Relaxed structures from a DFT study of Zn on Hf's site near the interface of amorphous HfO2 on amorphous InGa3Zn2O8

They can include metastable forms and reference structures, such as a clean host or a free molecule. Learned potentials proposed many of the starting structures, and made any amorphous part.

A periodic cell (Ga30Hf39In10O160Zn21, charge -1, net moment 1 μB), relaxed in r2SCAN:
260
Lattice="11 0 0 0 11 0 0 0 25.96" pbc="T T T"
O 6.273 8.384 0.005
Ga 0.862 4.842 0.166
O 0.632 1.33 0.367
Ga 1.801 9.355 0.546
O 4.513 5.74 0.728
O 4.284 10.977 0.657
O 0.489 8.082 0.832
O 10.269 5.835 0.929
O 3.433 8.45 0.906
Zn 4.769 1.88 0.975
In 9.741 2.432 1.089
O 7.693 9.957 1.306
Zn 7.285 0.846 1.708
O 1.825 5.509 1.653
O 7.172 5.851 1.706
Zn 7.071 7.966 1.781
In 9.78 9.797 1.819
O 1.039 10.367 1.933
Ga 1.399 1.287 2.123
O 6.222 2.604 2.128
Zn 5.709 4.558 2.075
Ga 4.499 9.765 2.09
O 3.154 2.019 2.165
Ga 0.499 6.767 2.253
O 9.009 7.767 2.344
O 0.586 3.028 2.374
O 9.339 0.849 2.467
O 8.894 3.717 2.548
Ga 8.88 5.605 2.539
In 3.463 6.757 2.453
Zn 2.618 3.835 2.678
O 5.23 8.069 2.85
O 5.769 0.046 2.986
O 1.701 7.846 3.147
O 4.23 4.885 3.354
O 10.583 5.79 3.543
O 3.337 10.156 3.471
Zn 7.555 2.854 3.625
Zn 4.05 1.001 3.697
Ga 1.494 9.656 3.724
Ga 0.152 4.061 3.881
O 10.298 9.629 3.974
O 1.163 0.749 4.059
O 8.177 6.025 4.313
In 10.075 0.78 4.513
O 1.888 4.276 4.538
In 9.055 7.935 4.5
Ga 6.748 10.652 4.478
Ga 5.46 7.86 4.704
O 7.102 8.881 4.681
O 3.482 6.888 4.849
O 8.011 0.986 4.939
O 10.232 2.951 5.022
O 6.568 3.573 5.056
Ga 3.462 5.035 5.141
O 3.664 1.975 5.246
Ga 7.226 5.16 5.596
O 1.607 9.311 5.581
O 5.909 6.425 5.727
O 5.865 0.242 5.975
In 1.892 1.236 6.013
Ga 2.76 8.021 6.091
Zn 5.054 2.888 6.152
O 4.571 8.688 6.305
O 9.736 7.886 6.458
O 10.819 0.329 6.569
Zn 0.005 9.318 6.694
Ga 7.452 1.12 6.796
Ga 10.426 3.389 6.797
O 4.053 4.519 6.816
Ga 4.744 10.365 7.101
O 10.565 5.152 7.206
O 1.06 2.665 7.299
O 7.963 5.119 7.312
O 3.038 0.011 7.378
Zn 5.658 7.249 7.409
O 6.284 2.342 7.543
O 9.087 2.316 7.574
Ga 9.122 6.574 7.607
O 2.054 7.423 7.676
O 8.336 10.715 7.723
Ga 9.901 0.648 8.23
Zn 0.958 5.865 8.201
O 7.41 7.621 8.223
O 0.43 9.776 8.644
O 5.771 10.329 8.602
Ga 4.226 4.651 8.737
In 7.661 3.531 8.819
Ga 7.474 9.408 8.842
O 4.554 6.678 8.871
Ga 2.211 10.33 8.886
Zn 1.81 2.612 8.99
O 3.791 2.852 9.14
Zn 5.477 1.497 9.175
O 10.235 6.839 9.176
Ga 2.862 7.395 9.418
O 5.989 4.634 9.516
O 2.402 5.457 9.53
O 3.467 9.174 9.573
O 7.311 1.703 9.796
O 1.961 0.757 9.968
Ga 10.745 8.645 9.982
O 9.992 0.999 10.062
O 8.976 9.242 10.064
In 6.345 6.626 10.157
O 8.903 4.101 10.524
O 6.475 8.831 10.505
O 1.355 7.799 10.588
O 1.246 3.151 10.743
Ga 9.618 5.826 10.652
Ga 4.892 9.872 10.658
O 4.848 0.695 10.791
Ga 8.331 0.936 11.034
Zn 0.537 0.324 11.16
In 3.322 2.006 11.215
O 8.18 6.774 11.168
Ga 1.904 4.883 11.323
O 0.06 5.296 11.63
O 3.528 4.03 11.72
Ga 8.023 8.737 11.682
In 10.44 3.071 11.931
O 5.122 6.648 11.853
O 0.034 9.528 11.854
O 8.051 10.581 12.264
Zn 7.848 3.996 12.358
O 4.547 9.351 12.378
O 8.201 2.053 12.524
Ga 4.764 5.037 12.532
Ga 1.067 7.992 12.498
O 10.921 1.217 12.785
O 2.079 6.293 12.805
O 2.762 0.895 12.878
O 6.175 4.068 13.109
Zn 5.702 8.025 13.191
O 10.548 7.311 13.395
O 7.605 8.143 13.366
Zn 10.093 10.418 13.374
O 1.085 3.547 13.453
O 9.418 4.347 13.487
Zn 3.436 10.181 13.589
Hf 0.165 5.4 13.861
O 2.043 8.62 14.029
Hf 7.406 0.898 14.128
Hf 1.515 1.738 14.181
O 4.172 5.223 14.34
Zn 8.898 7.327 14.559
Hf 3.107 6.918 14.667
O 5.709 1.986 14.823
O 8.833 10.69 14.843
O 4.865 7.918 14.951
O 0.453 10.853 14.979
Hf 5.53 3.994 15.144
O 6.052 10.559 15.234
O 8.451 2.179 15.299
O 1.613 5.67 15.328
O 3.055 2.377 15.494
O 3.162 10.602 15.462
Zn 8.767 4.191 15.59
O 7.004 5.185 15.64
O 10.059 5.791 15.606
O 0.455 2.165 15.892
Hf 9.869 0.948 16.116
Hf 1.477 9.497 16.107
Hf 4.628 0.832 16.169
O 7.938 7.861 16.162
Hf 6.136 8.828 16.377
O 2.598 7.675 16.569
O 10.895 8.121 16.626
Hf 0.626 6.252 16.994
O 5.227 3.957 17.121
Hf 1.918 2.869 17.172
O 0.273 4.118 17.237
O 10.089 10.412 17.488
O 6.018 1.216 17.631
O 8.466 4.316 17.61
O 5.435 7.235 17.58
Hf 9.087 8.528 17.732
O 4.826 9.808 17.718
Hf 6.854 5.63 17.752
O 3.542 1.774 17.921
O 9.499 1.839 17.919
O 7.42 9.683 17.905
O 2.112 10.039 17.881
O 2.184 4.832 17.994
Hf 3.634 8.118 18.366
O 1.086 1.655 18.58
O 8.203 6.874 18.683
Hf 5.297 2.825 18.819
Hf 9.952 3.674 18.802
O 10.72 5.816 18.86
O 1.632 7.546 18.99
Hf 10.131 0.426 19.249
Hf 6.466 10.981 19.234
Hf 2.704 0.43 19.335
O 6.096 4.749 19.42
O 10.111 8.459 19.536
O 3.785 6.416 19.608
O 6.959 2.091 19.818
Hf 1.744 5.653 19.913
O 4.671 0.92 20.017
O 3.328 9.409 20.059
O 8.396 10.804 20.112
O 8.831 4.543 20.236
O 0.802 10.757 20.221
O 0.732 3.913 20.265
O 4.176 3.427 20.421
Hf 9.434 6.507 20.405
O 9.863 2.095 20.454
Hf 0.926 8.757 20.514
O 6.158 9.748 20.922
O 2.378 1.588 21.122
Hf 4.734 5.317 21.117
Hf 7.624 3.27 21.29
O 0.379 6.782 21.268
O 8.05 7.688 21.322
Hf 0.577 2.33 21.476
O 2.646 5.593 21.725
Hf 4.389 9.039 21.847
Hf 8.104 9.63 21.802
O 10.258 9.453 21.941
Hf 4.215 1.999 21.99
O 6.618 4.901 21.977
O 5.282 7.171 21.975
O 2.29 8.431 22.118
O 6.228 2.143 22.506
O 9.11 5.696 22.466
O 4.235 10.953 22.52
O 8.7 2.797 22.942
O 4.227 3.968 22.882
Hf 7.223 6.669 22.931
O 0.473 3.478 23.103
Hf 1.635 6.764 23.061
O 0.424 0.935 23.211
O 7.162 8.715 23.473
O 8.661 10.76 23.486
Hf 10.659 10.158 23.735
Hf 9.658 4.368 23.851
O 3.168 1.704 24.015
O 0.343 8.209 23.967
O 4.267 8.91 24.007
Hf 7.104 2.204 24.402
O 3.094 6.353 24.398
O 0.303 5.788 24.491
O 5.782 5.962 24.454
Hf 3.923 10.85 24.55
Hf 1.264 2.167 24.642
O 6.07 0.31 24.691
O 8.453 6.626 24.727
Hf 4.137 4.474 24.761
O 1.919 10.293 24.948
O 8.017 3.952 25.034
Hf 7.488 9.943 25.134
O 5.417 3.003 25.394
Hf 4.623 7.447 25.356
Hf 10.187 7.354 25.378
O 10.668 3.489 25.512
O 2.323 3.819 25.451
O 9.594 9.415 25.494
Zn 7.202 5.503 25.8
O 8.211 1.297 25.885

A periodic cell (Ga30Hf39In10O160Zn21, charge -2), relaxed in r2SCAN:
260
Lattice="11 0 0 0 11 0 0 0 25.96" pbc="T T T"
O 6.179 8.453 0.034
Ga 0.807 4.836 0.169
O 0.605 1.344 0.383
Ga 1.768 9.359 0.551
O 4.261 10.991 0.673
O 4.46 5.752 0.754
O 0.444 8.095 0.838
O 10.232 5.825 0.927
O 3.391 8.459 0.931
Zn 4.761 1.889 0.985
In 9.72 2.443 1.094
O 7.686 9.975 1.297
O 1.794 5.524 1.643
Zn 7.273 0.859 1.696
O 7.151 5.859 1.697
Zn 7.06 7.978 1.76
In 9.775 9.814 1.808
O 1.033 10.382 1.933
Ga 1.392 1.307 2.129
O 6.212 2.608 2.135
Zn 5.711 4.564 2.103
Ga 4.495 9.767 2.092
O 3.147 2.039 2.17
Ga 0.479 6.778 2.25
O 9 7.785 2.321
O 0.575 3.054 2.372
O 9.335 0.859 2.465
O 8.865 3.721 2.543
Ga 8.862 5.606 2.53
In 3.441 6.767 2.486
Zn 2.613 3.859 2.671
O 5.226 8.075 2.851
O 5.766 0.053 2.986
O 1.677 7.852 3.156
O 4.231 4.892 3.36
O 10.568 5.801 3.54
O 3.332 10.165 3.467
Zn 7.554 2.836 3.639
Zn 4.045 1.01 3.699
Ga 1.486 9.668 3.72
Ga 0.168 4.085 3.897
O 1.177 0.77 4.048
O 10.317 9.646 3.959
O 8.152 6.057 4.275
In 10.098 0.805 4.513
O 1.906 4.303 4.532
In 9.073 7.946 4.474
Ga 6.761 10.665 4.47
Ga 5.489 7.865 4.7
O 7.124 8.895 4.662
O 3.491 6.897 4.845
O 8.033 1.001 4.919
O 10.258 2.97 5.032
O 6.552 3.596 5.035
Ga 3.487 5.041 5.156
O 3.683 1.959 5.268
Ga 7.245 5.17 5.577
O 1.644 9.346 5.581
O 5.919 6.427 5.725
O 5.916 0.249 5.984
In 1.917 1.183 6.026
Ga 2.796 8.049 6.09
Zn 5.085 2.868 6.179
O 4.613 8.699 6.293
O 9.793 7.898 6.409
O 10.858 0.338 6.55
Zn 0.029 9.341 6.688
Ga 7.538 1.108 6.798
Ga 10.486 3.402 6.815
O 4.082 4.511 6.819
O 10.693 5.177 7.144
Ga 4.804 10.363 7.112
O 8.071 5.115 7.235
O 1.104 2.631 7.316
Zn 5.732 7.27 7.408
O 3.098 10.999 7.398
O 6.371 2.336 7.53
O 9.156 2.281 7.539
Ga 9.231 6.561 7.556
O 2.125 7.446 7.68
O 8.431 10.71 7.725
Zn 1.04 5.863 8.242
O 7.489 7.618 8.193
Ga 9.978 0.66 8.277
O 0.478 9.857 8.631
O 5.866 10.33 8.587
Ga 4.3 4.653 8.748
In 7.755 3.529 8.786
Ga 7.554 9.394 8.83
O 4.652 6.696 8.879
Ga 2.284 10.326 8.919
Zn 1.96 2.6 8.952
O 3.925 2.817 9.104
O 10.353 6.9 9.095
Zn 5.609 1.458 9.172
O 6.087 4.633 9.447
Ga 2.956 7.396 9.406
O 2.528 5.45 9.528
O 3.571 9.181 9.576
O 7.442 1.679 9.778
Ga 10.829 8.674 9.948
O 2.066 0.75 10.005
O 9.34 4.095 10.025
O 9.055 9.241 10.027
O 10.071 1.079 10.144
In 6.445 6.589 10.148
Ga 9.748 5.808 10.543
O 1.453 7.85 10.532
O 6.549 8.81 10.508
O 1.478 3.148 10.725
Ga 4.97 9.847 10.701
O 4.987 0.673 10.81
Ga 8.343 0.937 11.12
O 8.311 6.746 11.077
Zn 0.657 0.37 11.246
In 3.481 2.023 11.186
Ga 2.093 4.875 11.399
In 10.522 3.079 11.543
O 0.232 5.343 11.487
Ga 8.132 8.647 11.641
O 3.782 4.053 11.659
O 0.141 9.566 11.794
O 5.307 6.583 11.891
O 8.231 10.474 12.26
Ga 1.143 8.011 12.446
O 4.606 9.379 12.437
O 7.891 1.895 12.643
Ga 4.993 4.986 12.622
O 0.001 1.367 12.81
O 2.18 6.361 12.76
O 2.877 0.963 12.886
O 9.665 4.177 13.125
O 10.575 7.333 13.242
Zn 5.748 8.005 13.206
O 1.393 3.753 13.323
O 7.656 8.076 13.322
Zn 10.09 10.336 13.325
O 6.218 3.976 13.467
Zn 3.395 10.182 13.616
Zn 8.03 3.584 13.704
Hf 0.168 5.427 13.698
O 2.076 8.624 14.021
Hf 1.663 1.993 14.064
Hf 7.258 0.693 14.162
O 4.101 5.221 14.302
Zn 8.843 7.185 14.523
Hf 3.106 6.929 14.682
O 0.269 10.513 14.92
O 8.739 10.59 14.86
O 5.661 1.899 15.004
O 4.922 7.842 14.958
O 5.918 10.441 15.243
O 8.345 2.044 15.309
Hf 5.199 3.897 15.314
O 1.543 5.73 15.299
O 9.935 5.736 15.347
O 3.137 2.648 15.527
O 2.999 10.705 15.466
O 0.618 1.897 15.778
O 6.692 5.108 15.87
Hf 9.944 0.776 15.99
O 7.91 7.842 16.131
Hf 1.372 9.38 16.164
Hf 4.537 0.705 16.256
Hf 6.125 8.743 16.413
O 2.723 7.787 16.553
O 10.866 7.912 16.703
Hf 0.285 5.872 16.841
Zn 7.624 2.44 17.087
O 10.929 3.854 17.113
Hf 1.812 2.894 17.192
O 5.075 3.967 17.356
O 10.217 10.304 17.415
O 6.099 1.309 17.622
O 5.408 7.29 17.698
Hf 9.081 8.427 17.708
O 4.843 9.934 17.736
O 9.372 1.659 17.835
Hf 6.7 5.521 17.819
O 3.462 1.705 17.908
O 8.166 4.06 17.922
O 2.104 4.779 17.939
O 7.446 9.673 17.902
O 2.094 9.988 17.913
Hf 3.574 8.126 18.405
O 0.992 1.627 18.594
O 8.204 6.767 18.639
Hf 9.948 3.568 18.846
O 10.674 5.721 18.868
Hf 5.139 2.779 18.971
O 1.639 7.555 19.093
Hf 10.09 0.288 19.212
Hf 6.418 10.925 19.247
Hf 2.635 0.386 19.34
O 10.05 8.459 19.542
O 3.778 6.382 19.613
O 6.069 4.612 19.662
Hf 1.721 5.6 19.794
O 6.879 2.036 19.859
O 4.609 0.905 20.003
O 3.323 9.429 20.092
O 8.345 10.767 20.113
O 0.748 10.709 20.235
O 0.701 3.849 20.262
O 9.867 1.984 20.359
O 8.898 4.493 20.384
Hf 9.388 6.478 20.426
O 4 3.422 20.503
Hf 0.869 8.707 20.555
O 6.104 9.736 20.91
O 2.326 1.504 21.152
Hf 7.445 3.369 21.248
Hf 4.635 5.338 21.194
O 0.292 6.761 21.282
O 7.984 7.669 21.321
Hf 0.528 2.254 21.44
O 2.556 5.581 21.693
Hf 8.059 9.617 21.804
Hf 4.338 9.046 21.876
O 5.203 7.187 22.016
O 10.188 9.427 21.957
Hf 4.116 2.01 22.071
O 6.524 4.948 22.109
O 2.247 8.411 22.136
O 6.122 2.182 22.521
O 9.044 5.769 22.582
O 4.221 10.961 22.555
O 8.609 2.805 22.859
O 4.134 3.987 22.944
Hf 1.579 6.729 23.049
Hf 7.166 6.708 22.99
O 0.442 3.433 23.069
O 0.373 0.916 23.223
O 7.047 8.767 23.452
O 8.618 10.754 23.488
Hf 10.615 10.14 23.744
Hf 9.646 4.296 23.772
O 3.125 1.7 24.035
O 0.305 8.199 23.971
O 4.193 8.916 24.036
Hf 7.062 2.232 24.383
O 3.038 6.354 24.408
O 0.241 5.77 24.486
O 5.731 5.989 24.504
Hf 1.217 2.155 24.643
Hf 3.895 10.847 24.579
O 6.046 0.333 24.708
Hf 4.086 4.496 24.82
O 8.322 6.83 24.825
O 7.999 3.991 24.979
O 1.883 10.308 24.96
Hf 7.454 9.952 25.132
O 5.392 3.023 25.407
Hf 10.144 7.35 25.38
Hf 4.563 7.46 25.382
O 10.621 3.477 25.485
O 2.271 3.809 25.468
O 9.581 9.446 25.499
Zn 7.195 5.514 25.795
O 8.183 1.344 25.876

A periodic cell (Ga30Hf39In10O160Zn21, charge -2), relaxed in r2SCAN:
260
Lattice="11 0 0 0 11 0 0 0 25.96" pbc="T T T"
O 6.282 8.379 0.017
Ga 0.887 4.854 0.156
O 0.647 1.339 0.373
Ga 1.817 9.362 0.542
O 4.525 5.753 0.743
O 4.294 10.987 0.667
O 0.507 8.085 0.831
O 10.28 5.843 0.94
O 3.448 8.453 0.907
Zn 4.775 1.891 0.963
In 9.761 2.431 1.088
O 7.695 9.959 1.325
Zn 7.29 0.851 1.708
O 1.834 5.505 1.661
O 7.189 5.852 1.698
Zn 7.078 7.962 1.784
In 9.789 9.801 1.819
O 1.057 10.368 1.941
Zn 5.701 4.573 2.04
Ga 1.416 1.286 2.124
O 6.219 2.618 2.133
Ga 4.508 9.767 2.088
O 3.169 2.023 2.178
Ga 0.511 6.768 2.254
O 9.022 7.772 2.345
O 0.601 3.02 2.398
In 3.476 6.759 2.447
O 9.357 0.851 2.475
O 8.91 3.716 2.549
Ga 8.903 5.606 2.516
Zn 2.629 3.839 2.688
O 5.235 8.073 2.862
O 5.778 0.054 2.993
O 1.717 7.841 3.15
O 4.245 4.89 3.368
O 3.353 10.153 3.481
Zn 7.547 2.877 3.606
O 10.598 5.791 3.553
Zn 4.059 1.003 3.703
Ga 1.512 9.65 3.731
Ga 0.167 4.062 3.896
O 10.318 9.622 3.976
O 1.186 0.743 4.074
O 8.181 6.027 4.284
In 10.095 0.781 4.509
In 9.065 7.932 4.495
Ga 6.75 10.636 4.478
O 1.905 4.272 4.558
Ga 5.448 7.865 4.717
O 7.105 8.867 4.693
O 3.483 6.89 4.874
O 8.032 0.943 4.953
O 10.246 2.955 5.04
O 6.606 3.539 5.094
Ga 3.48 5.036 5.157
O 3.689 1.951 5.275
Ga 7.227 5.167 5.554
O 1.627 9.299 5.592
O 5.905 6.415 5.716
O 5.874 0.212 5.992
In 1.914 1.21 6.036
Ga 2.767 8.007 6.135
Zn 5.074 2.873 6.183
O 4.583 8.673 6.347
O 9.747 7.87 6.455
O 10.825 0.302 6.555
Zn 0.027 9.287 6.697
Ga 7.469 1.069 6.789
Ga 10.45 3.373 6.818
O 4.085 4.508 6.828
Ga 4.754 10.353 7.144
O 1.066 2.629 7.324
O 10.552 5.125 7.291
O 7.955 5.157 7.269
Zn 5.675 7.21 7.417
O 3.039 10.984 7.408
O 6.323 2.294 7.577
O 9.098 2.278 7.574
Ga 9.126 6.592 7.637
O 2.038 7.414 7.709
O 8.331 10.709 7.786
Ga 9.944 0.584 8.225
O 7.417 7.621 8.229
Zn 0.918 5.872 8.316
O 5.803 10.375 8.632
In 7.699 3.574 8.691
O 0.39 9.798 8.656
Ga 4.195 4.645 8.771
O 4.548 6.642 8.867
Ga 7.464 9.384 8.892
Ga 2.196 10.314 8.921
Zn 1.753 2.644 9.048
O 3.765 2.847 9.141
Zn 5.46 1.545 9.202
O 10.21 6.874 9.217
O 5.999 4.605 9.545
Ga 2.865 7.372 9.452
O 2.384 5.438 9.592
O 3.485 9.161 9.561
O 1.927 0.752 9.977
O 9.915 0.962 10.046
Ga 10.73 8.69 10.05
O 7.189 2.003 10.093
O 8.947 9.275 10.147
In 6.319 6.611 10.194
O 8.857 4.14 10.427
O 6.437 8.804 10.508
O 1.363 7.83 10.579
Ga 9.563 5.84 10.7
Ga 4.881 9.874 10.682
O 4.811 0.696 10.774
O 1.166 3.105 10.804
Ga 8.318 0.878 11.033
Zn 0.49 0.458 11.203
In 3.281 1.983 11.232
O 8.142 6.819 11.177
Ga 1.841 4.805 11.435
Zn 7.261 3.46 11.575
O 3.52 4.003 11.715
O -0.001 5.29 11.658
Ga 7.973 8.729 11.75
O 5.023 6.701 11.824
O 0.099 9.601 11.838
In 10.264 3.139 12.134
O 7.77 10.599 12.239
O 4.521 9.391 12.399
O 8.317 2.057 12.506
Ga 4.693 5.088 12.517
Ga 1.145 8.003 12.488
O 2.137 6.301 12.799
O 2.79 0.925 12.94
O 10.938 1.265 12.866
O 6.219 4.17 12.921
Zn 5.653 8.049 13.196
O 10.588 7.393 13.301
O 1.159 3.675 13.42
O 7.559 8.1 13.422
Zn 10.31 10.284 13.499
O 9.505 4.366 13.681
Zn 3.455 10.215 13.667
Hf 0.141 5.541 13.888
O 2.105 8.63 14.046
Hf 7.429 0.829 14.126
Hf 1.546 1.888 14.17
O 4.284 5.272 14.357
O 5.744 2.065 14.686
Hf 3.151 6.946 14.716
Zn 8.474 6.918 14.657
O 8.897 10.644 14.788
Hf 5.764 4.091 15.006
O 4.892 7.985 14.976
O 0.508 10.786 15.008
O 8.458 2.117 15.309
O 1.636 5.713 15.342
O 6.076 10.648 15.275
O 3.054 2.501 15.498
O 7.194 5.355 15.477
O 3.262 10.652 15.543
Zn 8.942 4.122 15.627
O 10.035 5.963 15.619
O 0.505 2.097 15.885
Hf 9.908 0.917 16.104
Hf 4.605 1.058 16.095
Hf 1.526 9.496 16.174
O 7.854 7.85 16.272
Hf 6.132 8.916 16.448
O 2.686 7.739 16.596
O 10.972 8.14 16.716
O 5.436 3.972 16.973
Hf 0.608 6.188 17.02
O 0.076 4.124 17.103
Hf 1.857 3.033 17.193
O 10.155 10.43 17.508
O 5.968 1.26 17.604
O 8.412 4.337 17.572
O 5.418 7.262 17.558
Hf 6.902 5.737 17.697
Hf 9.148 8.551 17.725
O 9.479 1.829 17.905
O 3.53 1.911 17.91
O 7.506 9.788 17.877
O 2.15 10.124 17.915
O 2.248 4.903 18.024
O 4.94 9.787 17.961
Hf 3.663 8.15 18.425
O 1.075 1.806 18.637
Hf 9.941 3.699 18.721
O 8.244 6.912 18.704
Hf 5.321 2.922 18.756
O 10.744 5.843 18.888
O 1.656 7.594 19.024
Hf 6.412 10.99 19.2
Hf 10.074 0.45 19.27
Hf 2.685 0.538 19.326
O 6.039 4.877 19.328
O 10.122 8.514 19.551
O 3.843 6.56 19.699
O 6.939 2.163 19.782
Hf 1.774 5.676 19.88
O 4.656 0.97 20.015
O 3.26 9.484 20.118
O 8.352 10.848 20.143
O 8.814 4.577 20.189
O 0.777 10.835 20.22
O 0.71 3.975 20.303
O 4.22 3.475 20.4
Hf 9.464 6.518 20.412
O 9.811 2.139 20.466
Hf 0.96 8.815 20.519
O 6.144 9.755 20.923
Hf 4.774 5.357 21.092
O 2.386 1.647 21.152
Hf 7.701 3.255 21.269
O 0.393 6.837 21.281
O 8.073 7.702 21.338
Hf 0.567 2.371 21.448
O 2.665 5.605 21.718
Hf 4.38 9.058 21.848
Hf 8.089 9.648 21.804
Hf 4.252 2.022 21.949
O 6.66 4.905 21.93
O 10.247 9.501 21.945
O 5.315 7.188 22.024
O 2.297 8.455 22.158
O 6.267 2.145 22.498
O 9.137 5.68 22.456
O 4.249 10.974 22.523
O 4.259 3.971 22.869
Hf 7.237 6.668 22.919
O 8.731 2.793 22.965
Hf 1.643 6.771 23.037
O 0.484 3.484 23.111
O 0.426 0.946 23.218
O 7.183 8.714 23.493
O 8.647 10.783 23.504
Hf 10.648 10.18 23.733
Hf 9.676 4.377 23.86
O 3.186 1.724 24.035
O 0.333 8.226 23.963
O 4.283 8.93 24.017
Hf 7.131 2.203 24.391
O 3.109 6.354 24.396
O 0.323 5.803 24.5
O 5.797 5.954 24.461
Hf 3.937 10.873 24.547
Hf 1.279 2.172 24.632
O 6.08 0.32 24.706
Hf 4.151 4.471 24.735
O 8.478 6.61 24.719
O 8.034 3.948 25.044
O 1.938 10.308 24.955
Hf 7.489 9.942 25.142
Hf 4.631 7.45 25.337
O 5.438 3.013 25.396
Hf 10.199 7.367 25.374
O 10.688 3.501 25.524
O 2.341 3.828 25.452
O 9.593 9.423 25.51
Zn 7.216 5.502 25.792
O 8.224 1.304 25.905
